{"compound": "Nb8Ag", "space_group": "I4/mmm", "system": "-0.5% biaxial strain in the (001) plane", "method": "GGA-PBEsol", "lowest optical-branch frequency at the BZ center (negative for an imaginary mode) [cm⁻¹]": 108.5}
{"compound": "MgZnPb2As4", "space_group": "I-4", "method": "GGA-PBEsol", "lowest optical-branch frequency at the BZ center (negative for an imaginary mode) [cm⁻¹]": 43.01}
{"compound": "Zr2Ti2PbAs", "space_group": "I4mm", "method": "r²SCAN", "lowest optical-branch frequency at the BZ center (negative for an imaginary mode) [cm⁻¹]": 91.12}
{"compound": "SbNbO4", "space_group": "Cmc2_1", "system": "+1.6% biaxial strain in the (001) plane", "method": "HSE", "lowest optical-branch frequency at the BZ center (negative for an imaginary mode) [cm⁻¹]": 58.53}
{"compound": "RuSi4P4", "space_group": "P1", "method": "MACE-MPA-0 (machine-learned potential)", "lowest optical-branch frequency at the BZ center (negative for an imaginary mode) [cm⁻¹]": 157.8}
{"compound": "ordered Zr0.5Ti0.5Si", "space_group": "P2_1/m", "method": "HSE", "lowest optical-branch frequency at the BZ center (negative for an imaginary mode) [cm⁻¹]": 163.3}
{"compound": "Si4GeC3", "space_group": "P-43m", "system": "-1.6% biaxial strain in the (001) plane", "method": "GGA-PBEsol", "lowest optical-branch frequency at the BZ center (negative for an imaginary mode) [cm⁻¹]": 195.5}
{"compound": "ordered Zr0.75Ti0.25S2", "space_group": "R-3m", "method": "r²SCAN+D3(BJ)", "lowest optical-branch frequency at the BZ center (negative for an imaginary mode) [cm⁻¹]": 53.46}